Crystal  Symmetry  Method  Remark  Result
SnBi4Po7  P-3m1  DFT-HSE06  without spin-orbit coupling  theoretical band-gap energy 0.08 eV
Hf2(CN2)N2  P-3m1  r2SCAN+rVV10  -  magnetic moment 0.00 μ_B/atom